Compound & Symmetry & Case & Functional & Calculated smallest direct gap [eV] & experimental value \\
\hline
LiAg₇O₄ & C2/m & (100) in-plane biaxial strain of +3%, no out-of-plane cell relaxation & PBEsol & 0.367 & - \\
rock salt LiBr & Fm3̄m & - & PBE & 5.042 & band gap = 7.6 eV (rock salt, mostly low-temperature values) \\
AgPO₃ & Fd3̄m & - & PBE & 0.447 & - \\
Ga4Br7 & R-3m & +1.5% biaxial strain in the (0001) plane & HSE06@PBE & 2.822 & - \\
InGa₃SeS₃ & P3m1 & -3% strain applied along the [0001] axis & r2SCAN0 & 2.765 & - \\
InSbSeTe₂ & - & two-dimensional structure & HSE06 & 1.280 & - \\
Bi₂OSeTe & R3m & - & PBE+D3(BJ) & 1.156 & - \\
GeSi₂N₄ & Pm & - & HSE06@PBE & 5.169 & - \\